First-principles data

## TaAu₃ in Pm3̄m
r2SCAN+rVV10 results
largest atomic magnetic moment: 1.05 μB
net magnetization: 0.00 T
absolute DOS spin polarization at EF: 0.00 %
energetic preference for ferromagnetism over the lowest-lying alternative ordering: -30.9 meV per magnetic atom